First-principles data

* Tl3CuNb2Se12 (P21/c, No. 14): optB86b-vdW energy of formation -0.45 eV per atom